First-principles data

Calculations on ordered HfSe₀.₂₅S₁.₇₅ [P3m1, trigonal] with LAK (remark: doubtful: it includes the strain energy of another functional's geometry) yield an energy of mixing from HfS2 and HfSe2 in the P-3m1 structure of 1.161 meV/atom.